Ga2B4AsSb5 (Pmm2); DFT-r2SCAN; cell volume per atom: 20.5 Å^3/atom